First-principles data

* P-3m1 CaMg2As2(10-11) on I4/mmm Bi2O2Te(103): r2SCAN+rVV10 ideal work of separation 1.11 J m⁻², shortest distance across the interface 1.94 angstrom, interfacial dipole energy -0.61 eV
* ilmenite-type CaSnO3(0001) grown on hexagonal MoS2(0001): r2SCAN+rVV10 ideal work of separation 0.46 J m⁻², shortest distance across the interface 3.09 angstrom, interfacial dipole energy -0.75 eV
* tetragonal InGaP2(001) [zincblende (100)] grown on hexagonal ZnS(10-10) [4H polytype]: r2SCAN+rVV10 ideal work of separation 0.66 J m⁻², shortest distance across the interface 2.34 angstrom, interfacial dipole energy -0.48 eV
* trigonal La2O2S(0001) grown on orthorhombic FeSe2(010): r2SCAN+rVV10 ideal work of separation 0.58 J m⁻², shortest distance across the interface 2.09 angstrom, interfacial dipole energy -1.14 eV
* P42/mnm GeO2(100) on P63/mmc BaAgP(10-10): r2SCAN+rVV10 ideal work of separation 0.74 J m⁻², shortest distance across the interface 2.34 angstrom, interfacial dipole energy 2.22 eV
* SiO2(101) [P41212] grown on α-Cr2O3(0001): r2SCAN+rVV10 ideal work of separation 1.81 J m⁻², shortest distance across the interface 1.61 angstrom, interfacial dipole energy 3.31 eV
* I41/amd YPO4(100) on Fm-3m CaF2(111): r2SCAN+rVV10 ideal work of separation 0.82 J m⁻², shortest distance across the interface 2.19 angstrom, interfacial dipole energy 0.64 eV
* trigonal SrGeTeO6(11-22) grown on trigonal Ge2Sb2Te5(0001): r2SCAN+rVV10 ideal work of separation 0.31 J m⁻², shortest distance across the interface 3.03 angstrom, interfacial dipole energy 0.51 eV